HSE06, of the electrons alone, at long wavelengths predicts that pseudobrookite-type Al2TiO5 has an optical refractive index of 1.905 and a double refraction of 0.090. Experiment gives Al2TiO5 (Cmcm) a refractive index of 2.06 (at 589 nm, greatest principal value).